1. NiAuAl2 (space group P3m1): OFR2 calculated E<sub>gap</sub> 0.00 eV